At the an optimally tuned hybrid (PBE-based) level, SrNdGaO4 (space group I4mm) (remark: 4f levels left out) shows a calculated difference between the minimum direct gap and the fundamental gap with the optimally tuned hybrid functional of 0.29 eV, a tuned fraction of short-range exact exchange of 25.1 % and a Wannier function spread (tuning orbital) of 1.31 Å². According to an optimally tuned hybrid (PBE-based, with a spin-orbit correction), MoLuO<sub>4</sub> (space group P-1, #2) has a calculated difference between the minimum direct gap and the fundamental gap with the optimally tuned hybrid functional of 0.09 eV. At the an optimally tuned hybrid (PBE-based, with a spin-orbit correction) level, HfSr<sub>6</sub>O<sub>8</sub> (space group Fm-3m, #225) shows a calculated difference between the minimum direct gap and the fundamental gap with the optimally tuned hybrid functional of 0.00 eV. According to an optimally tuned hybrid (PBE-based), LiMgAlF6 (space group P321) has a calculated difference between the minimum direct gap and the fundamental gap with the optimally tuned hybrid functional of 0.00 eV, a tuned fraction of short-range exact exchange of 48.0 % and a Wannier function spread (tuning orbital) of 0.53 Å².